GaAl2As2Sb (P3m1), neutral Ga-on-Al antisite (next to 1 As and 3 Sb), 24-atom cell by DFT (PBE) => theoretical E<sub>gap</sub> (HOMO-LUMO) 0.000 eV